Simulation summary

TiNI3* + H* → TiNI2* + HI* on TiN(100) (N/Ti termination) by harmonic transition-state theory on optB88-vdW//rev-vdW-DF2 (remark: the same calculation in rev-vdW-DF2 missed its lab check on barriers) → log10 of the forward rate constant in site⁻¹ s⁻¹ at 200 °C and unit coverages -2.5, log10 of the forward rate constant in site⁻¹ s⁻¹ at 300 °C and unit coverages 0.3, log10 of the forward rate constant in site⁻¹ s⁻¹ at 400 °C and unit coverages 2.2, log10(k_rev/s⁻¹) at 300 °C, per site at unit coverages 11.9
the reaction Ni(EtCp)* + H* → Ni* + EtCpH* on Si-terminated NiSi2(111), EtCpH: 1-ethylcyclopentadiene by harmonic transition-state theory on rev-vdW-DF2 (remark: this method missed its lab check on barriers; the path may rise further; only an estimate, as no saddle converged) → log10 of the forward rate constant in site⁻¹ s⁻¹ at 200 °C and unit coverages -0.6, log10 of the forward rate constant in site⁻¹ s⁻¹ at 300 °C and unit coverages 1.8, log10 of the forward rate constant in site⁻¹ s⁻¹ at 400 °C and unit coverages 3.6, log10(k_rev/s⁻¹) at 300 °C, per site at unit coverages 4.3
reaction Ru(cyclo[C(C(CH3)2)CHCHC(CH3)CHCH])(tmm)* → Ru(tmm)* + cyclo[C(C(CH3)2)CHCHC(CH3)CHCH]* on Ru(0001), tmm: trimethylenemethane by harmonic transition-state theory on RPBE//rev-vdW-DF2 → log10 of the rate constant of the forward reaction in s⁻¹ at 200 °C 1.4, log10 of the rate constant of the forward reaction in s⁻¹ at 300 °C 3.3, log10 of the rate constant of the forward reaction in s⁻¹ at 400 °C 4.6, log10(k_rev/s⁻¹) at 300 °C, per site at unit coverages 1.0
MoO(CH3)F3 + H → MoOF3 + CH4 reaction with all species adsorbed on Mo(110) by harmonic transition-state theory on RPBE//rev-vdW-DF2 (remark: only an estimate, as no saddle converged) → log10 of the forward rate constant in site⁻¹ s⁻¹ at 200 °C and unit coverages 0.9, log10 of the forward rate constant in site⁻¹ s⁻¹ at 300 °C and unit coverages 3.3, log10 of the forward rate constant in site⁻¹ s⁻¹ at 400 °C and unit coverages 5.0, log10(k_rev/s⁻¹) at 300 °C, per site at unit coverages -4.5
the reaction CHCHCHCHC* → CHCHCHCH* + C* on Si-terminated tetragonal MoSi2(112) by harmonic transition-state theory on optB88-vdW//rev-vdW-DF2 (remark: the same calculation in rev-vdW-DF2 missed its lab check on barriers; the surface itself rearranges; the barrier may be too low, as DFT didn't follow the whole path; the saddle is mainly another motion than the bond's breaking) → log10 of the rate constant of the forward reaction in s⁻¹ at 200 °C -10.0, log10 of the rate constant of the forward reaction in s⁻¹ at 300 °C -5.8, log10 of the rate constant of the forward reaction in s⁻¹ at 400 °C -2.8, log10(k_rev/s⁻¹) at 300 °C, per site at unit coverages 4.1
the reaction Ir(CH2CHCH2)(CO)* → Ir(CH2CHCH2)* + CO* on Ir(111) by harmonic transition-state theory on r²SCAN+rVV10//rev-vdW-DF2 (remark: the same calculation in rev-vdW-DF2 missed its lab check on barriers) → log10 of the rate constant of the forward reaction in s⁻¹ at 200 °C 10.8, log10 of the rate constant of the forward reaction in s⁻¹ at 300 °C 11.2, log10 of the rate constant of the forward reaction in s⁻¹ at 400 °C 11.4, log10(k_rev/s⁻¹) at 300 °C, per site at unit coverages 8.9
the reaction AlH(CH3)2Br* + TiBr3* → Ti(CH3)Br3* + AlH(CH3)Br* on Al-terminated Al3Ti(110) by harmonic transition-state theory on optB88-vdW//rev-vdW-DF2 (remark: the same calculation in rev-vdW-DF2 missed its lab check on barriers; the program warned about an electronic state) → log10 of the forward rate constant in site⁻¹ s⁻¹ at 200 °C and unit coverages 7.4, log10 of the forward rate constant in site⁻¹ s⁻¹ at 300 °C and unit coverages 8.2, log10 of the forward rate constant in site⁻¹ s⁻¹ at 400 °C and unit coverages 8.7, log10(k_rev/s⁻¹) at 300 °C, per site at unit coverages 6.1
the reaction Ni(CH2CHCH2)(Cp)* + H* → Ni(Cp)* + CH3CHCH2* on Ni-terminated δ-Ni2Si(100) (axes b < a < c) by harmonic transition-state theory on RPBE//rev-vdW-DF2 (remark: only an estimate, as no saddle converged) → log10 of the forward rate constant in site⁻¹ s⁻¹ at 200 °C and unit coverages 5.5, log10 of the forward rate constant in site⁻¹ s⁻¹ at 300 °C and unit coverages 6.9, log10 of the forward rate constant in site⁻¹ s⁻¹ at 400 °C and unit coverages 7.9, log10(k_rev/s⁻¹) at 300 °C, per site at unit coverages -1.6